1. trigonal Ca₃AuAl₃Ge₂ (P31m), neutral germanium antisite on the aluminum site, pure-element reservoirs, 27-atom supercell: HSE06 (remark: doubtful: it includes the strain energy of another functional's geometry) formation enthalpy 0.72 eV
2. monoclinic ordered Ta₀.₂₅Nb₀.₇₅P (Cm), neutral niobium vacancy (site 1 of 3), pure-element reservoirs, 24-atom supercell: r2SCAN formation enthalpy 4.69 eV
3. cubic YbAl₂ (ytterbium dialuminide) (Fd-3m), neutral oxygen interstitial, Yb-rich environment, 24 atoms per supercell: BEEF-vdW formation enthalpy -4.03 eV
4. cubic K₂SiH₆ (potassium hexahydridosilicate) (Fm-3m), neutral silicon vacancy, pure-element reservoirs, 36-atom supercell: revTPSS (remark: doubtful: it includes the strain energy of another functional's geometry) formation enthalpy 2.14 eV
5. trigonal Cd₂Hg₄STe₅ (P3m1), neutral tellurium vacancy (site 1 of 5), pure-element reservoirs, 36-atom supercell: PBEsol (remark: doubtful: the cell, or its vacuum, may be too small for this result) formation enthalpy 1.52 eV
6. Ba2LuIrO6 (Fm-3m), neutral Ba vacancy, 30-atom cell, from the pure elements: r2SCAN formation enthalpy 7.00 eV
7. rhombohedral Ag₃Al₄ (R3), neutral aluminum interstitial, Al-rich environment, 28 atoms per supercell: PBEsol formation enthalpy 2.23 eV
8. tetragonal MgNi₃ (P-4m2), neutral magnesium antisite on the nickel site (16-fold site), Mg-rich environment, 24 atoms per supercell: r2SCAN+rVV10 formation enthalpy -1.27 eV